PBE run on Cd2V2O7 in C2/m, (110) surface, 16.6 Å film finished: ionization energy = 7.16 eV
SCAN run on 24H-cadmium(II) iodide in P3m1, 2D slab, layer count 2 finished: ionization energy = 6.60 eV
PBE0@PBE run on chalcopyrite AGS(110) surface, 8.0 Å thick film finished: ionization energy = 7.22 eV
HSE06 run on Mg₂ZnO₃(001) surface in Immm, 13.6 Å thick film finished: ionization energy = 5.28 eV